DFT results

[DFT-r2SCAN] MgYAg2 in Fm-3m: electron-phonon coupling strength λ = 0.570, electron mean free path (EMFP) at 300 K = 4.847 nm
[DFT-PBEsol] PtAl3 in Cmcm: electron-phonon coupling strength λ = 0.347, electron mean free path (EMFP) at 300 K = 14.67 nm
[DFT-PBEsol] CaZn in Pm-3m: electron-phonon coupling strength λ = 0.402, electron mean free path (EMFP) at 300 K = 7.346 nm
[DFT-PBEsol] B1 hafnium(III) nitride: electron-phonon coupling strength λ = 0.713, electron mean free path (EMFP) at 300 K = 6.060 nm
[DFT-r2SCAN] Mg2Ag6B in Fm-3m, lattice fixed to that of Mg2Pt6B: electron-phonon coupling strength λ = 0.424, electron mean free path (EMFP) at 300 K = 10.28 nm
[DFT-PBEsol] TaGeSi in Fdd2: electron-phonon coupling strength λ = 0.464, electron mean free path (EMFP) at 300 K = 6.585 nm
[DFT-r2SCAN] Cu3Au-type TaIr3: electron-phonon coupling strength λ = 0.207, electron mean free path (EMFP) at 300 K = 21.42 nm
[DFT-PBEsol] TiMoGe4 in C2/m: electron-phonon coupling strength λ = 0.269, electron mean free path (EMFP) at 300 K = 10.27 nm
[DFT-r2SCAN] Ti2NbSn in Fm-3m: electron-phonon coupling strength λ = 0.418, electron mean free path (EMFP) at 300 K = 3.870 nm
[DFT-r2SCAN] Nb2Ti2CN3 in Pm (remark: doubtful): electron-phonon coupling strength λ = 1.111, electron mean free path (EMFP) at 300 K = 1.500 nm
[DFT-r2SCAN] TiMoGeSi3 in C2: electron-phonon coupling strength λ = 0.338, electron mean free path (EMFP) at 300 K = 7.628 nm
[DFT-PBEsol] AuCu3 in Pmm2: electron-phonon coupling strength λ = 0.190, electron mean free path (EMFP) at 300 K = 25.64 nm; vs measured: AuCu3 (ordered, Pm-3m): electron–phonon coupling constant 0.13 (4.2 K, ordered (annealed) alloy, point-contact lambda derived from spectra, point-contact spectroscopy)
[DFT-r2SCAN] LaIn in Imma: electron-phonon coupling strength λ = 0.307, electron mean free path (EMFP) at 300 K = 8.951 nm
[DFT-r2SCAN] La2AuGe in Amm2: electron-phonon coupling strength λ = 0.587, electron mean free path (EMFP) at 300 K = 3.097 nm
[DFT-r2SCAN] ordered Mg0.5Zn0.5Sr in Fm-3m, lattice fixed to that of MgLa2Zn: electron-phonon coupling strength λ = 0.374, electron mean free path (EMFP) at 300 K = 6.059 nm
[DFT-r2SCAN] HfTiMoPd in F-43m: electron-phonon coupling strength λ = 0.124, electron mean free path (EMFP) at 300 K = 16.53 nm
[DFT-PBEsol] Ga2AlN2P in P3m1, (11-20) biaxial strain, ε = -1% (remark: doubtful): electron-phonon coupling strength λ = 0.238, electron mean free path (EMFP) at 300 K = 16.33 nm
[DFT-r2SCAN] AgCuAl2 in Pmm2, lattice fixed to that of AgCuZn2: electron-phonon coupling strength λ = 0.218, electron mean free path (EMFP) at 300 K = 22.77 nm
[DFT-r2SCAN] LaCuGaAl2 in Imm2: electron-phonon coupling strength λ = 0.306, electron mean free path (EMFP) at 300 K = 12.46 nm
[DFT-PBEsol] NbRuRhPt in Pmmm, on the lattice of MoRuRhPt: electron-phonon coupling strength λ = 0.236, electron mean free path (EMFP) at 300 K = 14.43 nm
[DFT-PBEsol] MgZn in Cmmm: electron-phonon coupling strength λ = 0.483, electron mean free path (EMFP) at 300 K = 12.25 nm
[DFT-r2SCAN] ScRhCuMg in F-43m (remark: doubtful: two programs disagree under PBEsol): electron-phonon coupling strength λ = 0.430
[DFT-r2SCAN] Ta3VC2Si2 in Pm: electron-phonon coupling strength λ = 0.653, electron mean free path (EMFP) at 300 K = 4.077 nm
[DFT-r2SCAN] HfPdAgIn in F-43m: electron-phonon coupling strength λ = 0.396, electron mean free path (EMFP) at 300 K = 6.107 nm
[DFT-r2SCAN] Zr6PtPd in Pm-3 (remark: doubtful): electron-phonon coupling strength λ = 1.197, electron mean free path (EMFP) at 300 K = 1.440 nm
[DFT-PBEsol] Ca2Pd2Si in Immm, on the lattice of La2Pd2Si: electron-phonon coupling strength λ = 0.375, electron mean free path (EMFP) at 300 K = 7.552 nm
[DFT-r2SCAN] BaTaO3 in Cmmm, lattice fixed to that of SrTaO3: electron-phonon coupling strength λ = 0.213, electron mean free path (EMFP) at 300 K = 18.67 nm
[DFT-r2SCAN] ScHf2N3 in Immm: electron-phonon coupling strength λ = 0.541, electron mean free path (EMFP) at 300 K = 7.889 nm
[DFT-r2SCAN] W2MoSi6 in Fmmm: electron-phonon coupling strength λ = 0.085, electron mean free path (EMFP) at 300 K = 45.65 nm
[DFT-PBEsol] Li2In in Cmcm: electron-phonon coupling strength λ = 0.403, electron mean free path (EMFP) at 300 K = 10.33 nm
[DFT-r2SCAN] Ti6N in Cmmm: electron-phonon coupling strength λ = 0.360, electron mean free path (EMFP) at 300 K = 3.252 nm
[DFT-r2SCAN] W3Ti in Fm-3m, lattice fixed to that of W3Mo: electron-phonon coupling strength λ = 0.372, electron mean free path (EMFP) at 300 K = 9.274 nm